Calculated properties

monoclinic ordered Hf<sub>0.5</sub>Zr<sub>0.5</sub>I<sub>4</sub> (space group P2) / r2SCAN (remark: doubtful: it includes the strain energy of another functional's geometry) / formation energy -1.27 eV per atom
cubic ordered PbTe<sub>0.25</sub>S<sub>0.75</sub> (space group Pm-3m) / PBEsol / formation energy -0.44 eV per atom
Sn2PtS5Se (space group P3m1) / r2SCAN (remark: doubtful: it includes the strain energy of another functional's geometry) / formation energy -0.46 eV per atom
tetragonal zircon BiVO<sub>4</sub> / BLYP (remark: doubtful: it includes the strain energy of another functional's geometry) / formation energy -2.07 eV per atom
hexagonal ordered In<sub>0.5</sub>Ga<sub>0.5</sub>Se (space group P6<sub>3</sub>mc), isolated sheet, layer count 1 / LDA (remark: doubtful: it includes the strain energy of another functional's geometry) / formation energy -0.45 eV per atom
monoclinic Bi<sub>3</sub>SbTe<sub>6</sub> (space group Cm), isolated sheet, layer count 1 / r2SCAN (remark: doubtful: it includes the strain energy of another functional's geometry) / formation energy -0.21 eV per atom
monoclinic K<sub>8</sub>SnPbI<sub>12</sub> (space group P2/m) / PBE (remark: doubtful: it includes the strain energy of another functional's geometry) / formation energy -1.33 eV per atom
orthorhombic Hf<sub>2</sub>V<sub>2</sub>TiN<sub>5</sub> (space group Immm) / PBEsol / formation energy -1.53 eV per atom